When an unsupported (001) nanosheet comprising 6 cationic layers of orthorhombic Pca21-ZrO2 (polar axis ∥ c, 1×2 cell (53 Å²), F⁻ added on the (+) face and O→F substitution on the (−) face, 1 each per cell) is calculated with one-shot HSE06 on r²SCAN+rVV10 orbitals and geometries (remark: this method missed its lab check; the k-mesh can miss a band edge), the ionisation potential from the bulk valence band maximum at the positively polarised face is 8.98 eV and the depth of the bulk valence band maximum below the vacuum level of the negative polar face is 8.52 eV. When a freestanding HfO2 thin film with (111) orientation and 3 cation layers derived from the R3 bulk structure (indices referred to a 5.1 × 5.1 × 5.1 Å cell, clean surfaces, faces labeled by the as-cut polarization) is calculated with r²SCAN+rVV10 (remark: not checked against measurements; the film left that phase as it relaxed, and what it became depends on the search; the k-mesh can miss a band edge), the ionisation energy of the positively polarised face is 7.22 eV, the ionization energy of the negative polar surface is 7.22 eV, the Eea (positively polarised face) is 2.40 eV, the EA (negative polar face) is 2.40 eV and the calculated energy gap (counting any surface states) is 4.8 eV. When an unsupported (100) nanosheet comprising 6 cationic layers of orthorhombic Pca21-Hf0.5Zr0.5O2 (polar axis c, Hf and Zr in alternate planes, with 1 × (3 O replaced by 2 N) on each face per 26 Å² cell) is calculated with HSE06 on r²SCAN+rVV10 geometries (remark: this method missed its lab check; the k-mesh can miss a band edge), the ionisation potential from the bulk valence band maximum at the positively polarised face is 8.65 eV and the depth of the bulk valence band maximum below the vacuum level of the negative polar face is 8.92 eV. We ran HSE06 on r²SCAN+rVV10 geometries on a free-standing rutile (P42/mnm) TiO2(110) slab with 4 cation layers (2 by 1 cell, top and bottom faces each with 2 × (peroxidic O added) per 38 Å² cell) (remark: not checked against measurements; the k-mesh can miss a band edge) and found that its ionisation potential averaged over the two faces is 8.82 eV, its electron affinity χ (two-surface average) is 5.10 eV and its calculated energy gap (counting any surface states) is 3.7 eV. We ran one-shot HSE06 on r²SCAN+rVV10 orbitals and geometries on a substrate-free film with 6 layers of cations cut parallel to (100) from a theta-phase Al2O3 crystal (C2/m) (orientation referred to a 11.8 Å × 2.9 Å × 5.6 Å cell, 2×1 periodic cell, after adsorption of 3 H2O per 33 Å² on each face) (remark: this method missed its lab check; some molecules are loosely bound and turn easily; sensitive to the arrangement of H; the k-mesh can miss a band edge) and found that its bulk-referenced ionization potential (average of the two surfaces) is 6.33 eV. When a free-standing (100) film of 6 cation layers cut from body-centred tetragonal (P42/mnm) AlN (indexed on a 5.3 × 5.3 × 3.1 Å cell, bare) is calculated with r²SCAN+rVV10 (remark: not checked against measurements; the k-mesh can miss a band edge), the ionisation potential averaged over the two faces is 5.86 eV, the electron affinity χ (two-surface average) is 2.12 eV and the calculated energy gap (counting any surface states) is 3.7 eV.